Computed values

Q: What does r²SCAN+rVV10 give for the reaction P=O + H2 → P(H)-OH of one molecule with one P=O bond in phosphosilicate glass with one P to eight Si (modelled as Si32P4O74) (at one 1.45 Å bond picked for a low product, with the attacked P bonded to 4 O, and the double bond's O to 1 P, with the molecule beside it, before it reacts) (remark: the glass is a bond-switching model)?
A: The net Bader charge of the phosphorus atom under attack is 3.77 e, the q_Bader(double-bond O) is -1.46 e, the Bader charge of the molecule-derived attacking H is -0.03 e and the Bader charge on the transferred H atom is 0.03 e.